{"compound": "initially bare Al(110), after adsorbing 6.7 H per nm²", "system": "removal of one surface atom as AlH3(g), 0.90 nm² cell", "method": "rev-vdW-DF2//r²SCAN+rVV10", "remark": "not checked against measurements; a rebuilt layer, which a real surface needn't reach; an upper bound", "E_rem, lowest value among the sites found, any ligands sourced from the surface [eV]": 1.62}